## Ca₃PbPo₄ (Pmmm)
r²SCAN shifted to the HSE06 gap + SOC results
static refractive index n(0): 3.43
ε_inf: 11.7
n(589 nm): 3.14
birefringence in the long-wavelength limit: 0.631
birefringence value (Δn) at λ = 589 nm: 2.059
photon energy hν at the 1 per micron onset of direct absorption: 1.21 eV

## Cs3PrTm2Se6 (C2/m)
r²SCAN+rVV10 shifted to the HSE06 gap results
static refractive index n(0): 2.28
ε_inf: 5.21
n(589 nm): 2.43
birefringence in the long-wavelength limit: 0.075
birefringence value (Δn) at λ = 589 nm: 0.106
V-number: 11

## FeGeO₃ (C2/c)
r²SCAN+U shifted to the HSE06 gap results
static refractive index n(0): 1.86
ε_inf: 3.44
n(589 nm): 1.90
birefringence in the long-wavelength limit: 0.061
birefringence value (Δn) at λ = 589 nm: 0.066
photon energy hν at the 1 per micron onset of direct absorption: 3.60 eV

## Na2MgThS4 (P2/m)
r²SCAN shifted to the HSE06 gap results
static refractive index n(0): 2.21
ε_inf: 4.87
n(589 nm): 2.31
birefringence in the long-wavelength limit: 0.111
birefringence value (Δn) at λ = 589 nm: 0.133
V-number: 16

## strontium platinum phosphide (Sr₃PtP₂) (Pnma)
r²SCAN+rVV10 shifted to the HSE06 gap results
static refractive index n(0): 3.46
ε_inf: 11.9
n(589 nm): 3.65
birefringence in the long-wavelength limit: 0.549
birefringence value (Δn) at λ = 589 nm: 0.612
photon energy hν at the 1 per micron onset of direct absorption: 0.67 eV

## magnesium vanadium tungsten oxide (Mg₂VWO₆) (P1)
r²SCAN+U shifted to the HSE06 gap results
static refractive index n(0): 2.35
ε_inf: 5.53
n(589 nm): 2.40
birefringence in the long-wavelength limit: 0.205
birefringence value (Δn) at λ = 589 nm: 0.505
photon energy hν at the 1 per micron onset of direct absorption: 1.29 eV

## barium scandium protactinium oxide (Ba₂ScPaO₆) (Fm3̄m)
r²SCAN shifted to the HSE06 gap + SOC results
static refractive index n(0): 1.97
ε_inf: 3.87
n(589 nm): 2.00
V-number: 44
photon energy hν at the 1 per micron onset of direct absorption: 5.52 eV
calculated E_onset − Eg: 0.41 eV

## Na₂Fe(SO₄)F₃ (P2₁/m)
r²SCAN+U shifted to the HSE06 gap results
static refractive index n(0): 1.58
ε_inf: 2.49
n(589 nm): 1.60
birefringence in the long-wavelength limit: 0.057
birefringence value (Δn) at λ = 589 nm: 0.077
V-number: 29